According to PET-OMat-S (machine-learned potential), a zirconium-for-magnesium substitution in calcium titanate-type magnesium aluminate (1 in 6) has a substitution energy of 3.32 eV.

According to HSE12, a zirconium-for-hafnium substitution in HfRuPdGa in I-4m2, No. 119 (1 in 8) has an electronic density of states near the Fermi level (within about 0.4 eV) of 0.200 states/eV per atom.